First-principles data

According to TASK, Cs2MnF5 in P4/mmm, no. 123 (remark: not the ground state) has a largest spin moment on one atom of 3.851 μB.